BaSrHf2O6 [No. 123]; GW (G₀W₀@PBE); theoretical smallest direct gap: 5.465 eV
HfMn [No. 187]; PBE (remark: not the ground state); bulk modulus B0: 94 GPa
RbCrNb2O7 [Pmc21]; PBE+U; E_form: -2.68 eV/atom
HfSi3C2Ge2 [No. 156]; r2SCAN; density of states within about 0.4 eV of the Fermi energy: 0.237 states/eV per atom
CdNi2Cl6, ultrathin sheet; vdW-DF2; electron affinity χ: 5.88 eV
NaHg2 [No. 191]; PBE (remark: without LO-TO splitting); maximum zone-center phonon frequency (no LO-TO splitting): 108 cm^-1
LaAu2Si2 [No. 139], constrained to the LaCu2Si2 lattice; PBE (remark: without LO-TO splitting); maximum zone-center phonon frequency (no LO-TO splitting): 530 cm^-1
PbSnAs2 [No. 160], ε_biax = -1.6% in the (0001) plane; PBE+D3(BJ); lattice strain Δd/d0 of the (0001) planes: 0.898 %
TaMo3S6Se2 [No. 6], +2% biaxial strain in (001), no Poisson relaxation; PBE+D3(BJ); mean nearest-neighbor separation: 2.446 Å; minimum distance from Ta to its nearest neighbors: 2.445 Å; longest Ta bond length in the first coordination shell: 2.578 Å
La2FeAlO6 [No. 123]; HSE06 (remark: doubtful); net magnetic moment μ: 0.19 μB/atom
Ba4ZrTiSn2O12 [I4/mmm]; rigid-ion Morse (force field); volume per atom: 13.9 Å^3/atom
Cd2Sc2InGaO8 [No. 12], ε_biax = -1% in the (010) plane; SCAN; me*: 0.27 m₀
Pb2ZrTiO6 [No. 99], ε_biax = +2.4% in the (110) plane; PBEsol; hole effective mass (harmonic mean over directions): 0.539 m₀; strain energy per atom: 8.885 meV/atom; half-trace of the in-plane stress tensor (compression negative): 4.510 GPa
CuAu-ordered In0.5Ga0.5P [No. 115], +3% biaxial strain in (001), no Poisson relaxation; PET-OMat-S (machine-learned potential); strain energy per atom: 18.21 meV/atom; half-trace of the in-plane stress tensor (compression negative): 3.856 GPa
Sr3AsBi [No. 221]; PBE+D3(BJ); bulk modulus B0: 30 GPa
Mg2ZnO3 [No. 164], ε_biax = -1.2% in the (0001) plane; PET-OMAD-S+D3(BJ) (machine-learned potential); strain energy per atom: 3.377 meV/atom; half-trace of the in-plane stress tensor (compression negative): -4.897 GPa